Calculated properties

formula & symmetry & system & functional & remark & result & experiment \\
\hline
Cd$_{4}$Hg$_{2}$S$_{3}$TeSe$_{2}$ & Cm & - & DFT-r2SCAN & - & lowest optical phonon frequency at Γ (imaginary shown as negative) 21.93 cm⁻¹ & - \\
Mg2TeF2 & I4/mmm & - & MS2 & doubtful: it includes the strain energy of another functional's geometry & ΔE$_{f}$ -2.28 eV/atom & - \\
Cd5Ag & P-6m2 & - & DFT-r2SCAN & - & Drude ħω_p (rms average over x, y and z) 7.035 eV; ab-plane unscreened plasma frequency 7.075 eV; Drude plasma energy ħω_p along the c axis 6.956 eV; product of resistivity and electron mean free path, averaged over directions 14.11 10⁻¹⁶ Ω m²; basal-plane resistivity scaling figure of merit (ρ$_{0λ}$) 13.19 10⁻¹⁶ Ω m²; ρ$_{0λ}$ along c 16.39 10⁻¹⁶ Ω m² & - \\
CsScGeBr$_{6}$ & P312 & - & DFT-PBEsol & - & cell volume per atom 37.9 Å^3/atom & - \\
SnSiO$_{4}$ & P$\bar{4}$2$_{1}$m & - & DFT-HSE06 & - & theoretical direct gap E$_{g}$,dir 4.057 eV & - \\
K$_{4}$Sr$_{4}$AsPBi$_{2}$ & I4mm & - & DFT-PBEsol & doubtful & hole conductivity effective mass (directional harmonic mean) 1.140 mₑ & - \\
Pt2Ni2Cu3Ru & Fmmm & - & PET-OMat-S (machine-learned potential) & - & Voigt–Reuss–Hill shear modulus 71.11 GPa; VRH-averaged elastic modulus E 189.3 GPa; Γ-point frequency of the computational cell's topmost phonon branch 259.8 cm⁻¹; mixing energy relative to PtNiCu$_{2}$ and PtNiRu$_{2}$ in the P4/mmm structure 47.99 meV atom⁻¹; ν$_{H}$ 0.331; longitudinal sound speed in the polycrystalline material 4.672 km/s & - \\
NaLiTa$_{2}$S$_{4}$ & P$\bar{3}$m1 & (0001) in-plane biaxial strain of -1.5%, no out-of-plane cell relaxation & DFT-HSE06 & - & nearest-neighbor distance averaged over all atoms 2.513 Å; d$_{min}$(Na–first shell) 2.763 Å; d$_{max}$ from Na to its first coordination shell 2.763 Å & - \\
LaNi4Al & Cmmm & - & DFT-HSE06 & - & theoretical energy gap 0.00 eV & - \\
Ga$_{3}$N$_{2}$As & P3m1 & (10$\bar{1}$0) plane strained biaxially by -2% & r2SCAN+rVV10+SOC & - & theoretical energy gap 0.00 eV & - \\
SrCaCl4 & P4/nmm & 2 + 2 superlattice & TASK & - & theoretical energy gap 7.04 eV & - \\
Mg$_{4}$InGaP$_{2}$N$_{8}$ & Pm & - & DFT-PBEsol & - & cell volume per atom 11.5 Å^3/atom & - \\
LaMo2Si2C & P4/mmm & - & DFT-HSE06 & - & average DOS within approximately ±0.2 eV of the Fermi level 0.332 states/eV per atom & - \\
PbGe$_{2}$Si$_{2}$ & Imm2 & - & r2SCAN-L & - & cell volume per atom 24.9 Å^3/atom & - \\
2H-BaNiO3 & P63/mmc & +1.5% biaxial strain in the (10-10) plane, other dimensions held & DFT-r2SCAN & - & ε$_{∞}$ (isotropic average) 5.520; long-wavelength refractive index n$_{∞}$ averaged over polarisation directions 2.350 & - \\
Cu$_{3}$VS$_{3}$Se & R3m & uniaxial [11$\bar{2}$0] strain of +0.75% & DFT-r2SCAN & - & c 9.199 Å; volumetric mass density 4.315 g/cm3; nearest-neighbor distance averaged over all atoms 2.247 Å; d$_{min}$(Cu–first shell) 2.273 Å; d$_{max}$ from Cu to its first coordination shell 2.740 Å; strain averaged over the two transverse directions -0.200 % & - \\
stibnite Sb$_{2}$S$_{3}$ & - & (001) plane strained biaxially by +4.5% & HSE06+D3(BJ) & - & theoretical direct gap E$_{g}$,dir 1.620 eV & unstrained Sb2S3 (Pnma): smallest direct gap = 1.72 eV (single crystal, optical absorption) \\
MgS$_{2}$ & R$\bar{3}$m & - & DFT-PBEsol & doubtful: it relaxed to a cell whose proportions differ from the given one's by over 8% & theoretical energy gap 0.89 eV & - \\
Th2NAsO & P3m1 & +0.5% biaxial strain in the (0001) plane & DFT-PBEsol & - & lowest optical phonon frequency at Γ (imaginary shown as negative) 92.61 cm⁻¹ & - \\
ZrAgGa$_{2}$ & P4/mmm & - & DFT-r2SCAN & - & phonon-induced electrical resistivity parallel to the basal plane at room temperature 19.31 μΩ cm; e-ph resistivity at room temperature (I ∥ c) 11.97 μΩ cm; electron-phonon coupling strength λ 0.323; conduction-electron mean free path at room temperature 10.27 nm & - \\
CdSiF$_{6}$ & R$\bar{3}$ & - & HSE06+BSE & - & exciton binding energy (lowest direct state) 1.644 eV; excitation energy of the lowest-lying bright excitonic state 6.352 eV; n at 589 nm including e–h interaction 1.467 & - \\
CSi9 & R3m & - & PET-MAD-S 1.6 (machine-learned potential) & - & Voigt–Reuss–Hill shear modulus 60.62 GPa; VRH-averaged elastic modulus E 151.1 GPa; C$_{11}$ 172.7 GPa; C$_{12}$ 58.70 GPa; C$_{13}$ 51.39 GPa; C$_{33}$ 228.0 GPa & - \\
Ca6Se3TeS2 & C2/m & - & DFT-PBEsol & - & hole conductivity effective mass (directional harmonic mean) 0.423 mₑ; Voigt–Reuss–Hill shear modulus 34.46 GPa; VRH-averaged elastic modulus E 84.65 GPa; ν$_{H}$ 0.228; longitudinal sound speed in the polycrystalline material 5.168 km/s & - \\
A15 Cr$_{3}$Ge & - & - & DFT (LDA) & - & lowest optical phonon frequency at Γ (imaginary shown as negative) 164.6 cm⁻¹ & - \\